Calculated properties

* La$_{6}$P$_{2}$Te$_{3}$S (C2/m), (11-2) facet, top layer 3 La, then P$_{2}$Te$_{3}$S: r²SCAN+rVV10 surface energy γ 0.72 J m⁻²
* rock-salt PbTe, (111) facet, top layer half a plane of Te, then Pb: r²SCAN+rVV10 surface energy γ 0.60 J m⁻²
* scheelite-type VLuO$_{4}$ (I4$_{1}$/a), (101) facet, top layer Lu, then O: r2SCAN surface energy γ 1.14 J m⁻²
* Cs$_{2}$ZnN$_{12}$ (Pca2$_{1}$), (100) facet, top layer half a plane of N, then N: r2SCAN surface energy γ 0.13 J m⁻²
* Ga2Pd2Ce (P4/nmm), (1 0 0) slab, outermost layer Ga2Pd2Ce, subsurface Ga2Pd2Ce: r2SCAN surface energy γ 1.14 J m⁻²
* PdZnSrF$_{6}$ (P312), (0001) facet, top layer half a plane of ZnPd, then 3 F: r2SCAN surface energy γ 0.65 J m⁻²
* rock-salt CsH, (111) facet, top layer half a plane of Cs, then H: r²SCAN+rVV10 surface energy γ 0.38 J m⁻²
* Nb$_{8}$PtS$_{20}$ (C2/m), (201) facet, top layer half a plane of S, then 2 S and S: r²SCAN+rVV10 surface energy γ 0.19 J m⁻²
* rutile CrO2 (P42/mnm), (301) surface, ending in O over Cr: r2SCAN surface energy γ 1.09 J m⁻²
* Cr$_{2}$AgTe$_{4}$ (Fd-3m), (111) facet, top layer half a plane of Cr, then Ag: r²SCAN+rVV10 surface energy γ 0.69 J m⁻²
* CaPdSn2 (Cmcm), (010) surface, ending in Ca over 2 Sn: r2SCAN surface energy γ 0.62 J m⁻²
* InYO$_{3}$ (Pnma), (001) facet, top layer 2 O, then O: r2SCAN surface energy γ 1.48 J m⁻²